Calculated properties

Task: estimate the rev-vdW-DF2 with HSE06 band edges result for Ge_As in luzonite AlGa3As4 (ordered compound, μ_i set to the pure elements) (remark: not checked against measurements).
Answer: defect formation energy at mid-gap 1.02 eV and equilibrium charge state for a mid-gap Fermi level -1 e

Task: estimate the hybrid DFT (HSE06) result for the (C_O + Cl_O) complex in monoclinic gallium oxide (charge 0, spin 1/2, on the O site with 3 Ga at a mean 1.91 Å and the O site with 4 Ga at a mean 2.01 Å, about Cs symmetry, nucleus: Ga with 4 O at 1.95 to 2.14 Å, 1 C at 1.97 Å and 1 Cl at 2.48 Å, 1.97 Å from the atom with the most spin, mean of 2 alike) (remark: this charge is never the stable one; the isotropic part lacks core polarization).
Answer: Fermi contact term for ⁶⁹Ga -91.2 MHz and ⁶⁹Ga anisotropic hyperfine parameter b (A∥ = a + 2b) 4.79 MHz

Task: estimate the DFT (r2SCAN) result for C on O's site with added H near the interface of amorphous SiO2 on amorphous InGaZnO4 (model 2) (6.6 Å into the amorphous InGaZnO4 from interface 1) (remark: one site in one model; includes a wider rearrangement of the stack; not checked against measurements).
Answer: dissociation energy for release of a free H atom, defect charge q = +2 in both initial and final states 2.70 eV and dissociation energy for release of a free H atom, defect charge q = +1 in both initial and final states 3.11 eV

Task: estimate the r2SCAN+rVV10 result for Si2H6 adsorbed on bare Cu(100) (coverage 0.99 per nm², intact) (remark: at best metastable, as a reacted form is lower in r2SCAN+rVV10).
Answer: adsorption-induced work function change -0.34 eV

Q: What does DFT (r2SCAN) give for interstitial oxygen close to the interface of SiO2 with the (11-20) face of 4H-SiC (a-SiO2, 1.7 Å from interface 1, bonding 1 O + 1 Si (charge 0) / 2 Si (charge -2)) (remark: one site in one model; one charge is only metastable; its rebonding leaves an atom further out short of a bond; its depth differs with its charge; the same calculation in HSE06 missed its lab check)?
A: The thermodynamic transition level ε(0/-1) relative to the 4H-SiC valence band maximum is -0.07 eV.

Q: What does binary-encounter-Bethe (BEB) theory on G0W0 levels//ωB97X-D3(BJ) give for gaseous AsO2F (name: fluorodioxoarsenic) (remark: not checked against measurements)?
A: The total EI cross section (15 eV) is 0.278 Å², the total EI cross section (20 eV) is 1.48 Å², the total EI cross section (30 eV) is 3.64 Å², the total EI cross section (50 eV) is 5.87 Å², the total EI cross section (70 eV) is 6.69 Å² and the total EI cross section (100 eV) is 6.94 Å².

Task: estimate the r2SCAN+rVV10 result for the band of the bend of OH bonded to two Hf (the lower in wavenumber of 2 such; 2 modes per cell) at the reacting site before the step O-H* + MoOCl4 → O-MoOCl3* + HCl on hydroxylated monoclinic HfO2(-111), with 2.3 terminal OH and 2.3 bridging OH per nm² (1.3 nm² cell) (remark: such values missed their lab check in r2SCAN+rVV10; other bonds also changed, which the equation doesn't show).
Answer: minimum harmonic wavenumber among the band's modes 923 cm-1 and maximum harmonic wavenumber among the band's modes 943 cm-1

Task: estimate the RPBE//rev-vdW-DF2 result for the reaction Sc(acac)3* → Sc(CH3C(O)CHC(CH2)O)(acac)2* + H* on Al/Sc-terminated Al3Sc(111) precovered with 10.3 Sc per nm² (2.03 nm² cell, acac: acetylacetonate) (remark: the surface itself rearranges; it binds differently on the clean surface).
Answer: transition-state energy relative to that on the clean surface, both referenced to the gas phase -7.58 eV